DFT results

Crystal, System, Functional, Remark, ¹⁷O quadrupolar coupling constant C_Q [MHz]
amorphous InGaZnO4 (cooled at 270 K/ps), "O atom (bonded to 1 In and 2 Ga; 3.42 Å from the defect) at interstitial H (charge -1; as a hydroxyl; nearest metals Zn at 2.6 Å, Zn at 2.7 Å, Zn at 2.8 Å, In at 2.9 Å and In at 3.3 Å)", LAK on r2SCAN geometries, "such values missed their lab check; a learned potential made the glass; metals trap two of the electrons, and in HSE06 such forms are almost never as stable as charge +1; includes a lasting rearrangement of the glass", 5.21